DFT results

DFT-HSE06 predicts that a CoPtZn2(110) slab in Fm-3m (d_slab = 4.2 Å) has a magnetization M of 0.50 μB/atom. HSE12 gives an ordered Ga0.5Al0.5Cl2(001) slab in P21/c (d_slab = 4.7 Å) a conduction band minimum below the vacuum level of 2.03 eV. DFT-r2SCAN predicts that an As6Sc5Ti(010) slab in C2/m (d_slab = 11.4 Å) has an electron work function of 3.81 eV. DFT-HSE06 predicts that a Cu5RuTi6(010) slab in Cmm2 (d_slab = 13.1 Å) has a DOS within ~0.2 eV of EF of 0.557 states/eV per atom. DFT-r2SCAN predicts that SrTe (strontium telluride) in P63/mmc has an atomic volume of 38.2 A^3/atom. optB88-vdW gives the Va_S (q = 0) defect (next to 3 W) in S4TaW in P-6m2 (24-atom simulation cell) a DOS within ~0.4 eV of EF of 0.437 states/eV per atom. MACE-MPA-0+D3(BJ) (machine-learned potential) predicts that a two-dimensional crystal of Bi2Sb2Sc2Te9 in Cm (number of layers: 1) has an energy of cleavage of 0.42 J m-2. DFT (LDA) predicts that the Hf_Y defect in InSe2Y in R-3m (1/7 substitution) has a calculated largest Eg near the Fermi energy of 0.610 eV and a calculated ε(lowest unoccupied) − ε(highest occupied) of 0.000 eV. HSEsol predicts that a CoIr2Zn(110) slab in P4mm (d_slab = 5.7 Å) has a magnetization M of 0.54 μB/atom. SevenNet-0 (machine-learned potential) gives the Sc_Co (q = 0) defect in AgCo2Sc5 in Fmmm (pure-element reservoirs, 32-atom supercell) a formation energy E_f of 1.93 eV. DFT-r2SCAN gives the Va_Si (q = 0) defect (site 1 of 4) in C3PbSi2 in P3m1 (36-atom simulation cell) a calculated ε(lowest unoccupied) − ε(highest occupied) of 0.000 eV. HISS gives SSb2Sc3 in P-3m1 a DOS within ~0.2 eV of EF of 0.250 states/eV per atom. DFT-HSE06 predicts that Si substituting for Ga in In2GaAs2Sb in P-3m1 (1 in 4) has a DOS within ~0.4 eV of EF of 0.374 states/eV per atom. DFT-HSE06 gives the Va_Ta (q = 0) defect (site 1 of 2) in AlMoN2Ta2 in P4/nmm (pure-element reservoirs, 48-atom supercell) (remark: doubtful: it includes the strain energy of another functional's geometry) a formation energy E_f of 2.93 eV. DFT-HSE06 predicts that Zn substituting for In in Ba9In4N in P-1 (1 in 8) has a DOS within ~0.4 eV of EF of 0.833 states/eV per atom. DFT-r2SCAN gives the Ir_Fe defect in CsCl-type iron monoaluminide (1/16 substitution) (remark: doubtful) a lattice parameter a of 2.919 Å, a mean distance between the dopant and its 8 nearest neighbours of 2.568 Å and a relative change in mean atomic volume of 7.335 %. DFT-PBEsol gives Ni substituting for In in In in I4/mmm (1 in 32) a substitutional energy of 0.69 eV. DFT-r2SCAN predicts that the Zn_i (q = 0) defect in Ca3Zn in Cmcm (supercell size: 24 atoms, chemical potential limit: Ca-rich) (remark: doubtful) has a formation energy E_f of 0.56 eV. DFT-HSE06 predicts that a half-Heusler GePdZr(110) slab (d_slab = 4.3 Å) has a calculated electronic band gap of 0.72 eV. PBEsol+SOC gives Cs2F6MgMn in P4/mmm a magnetization M of 0.50 μB/atom. DFT-PBEsol predicts that a Ga2Mn2Sn(0001) slab in P-3m1 (d_slab = 14.9 Å) has a magnetization M of 0.99 μB/atom. DFT-r2SCAN gives the Cu_Zn defect in BaSn2Zn in C2/c (1/8 substitution) a DOS within ~0.4 eV of EF of 0.289 states/eV per atom. MACE-MPA-0 (machine-learned potential) predicts that the Cu_Fe (q = 0) defect in CuFePdPt in I-4m2 (pure-element reservoirs, 32-atom supercell) has a formation energy E_f of 0.29 eV. DFT-HSE06 gives an AcCsS2(11-20) slab in R-3m (d_slab = 4.4 Å) a surface energy of 0.45 J m-2.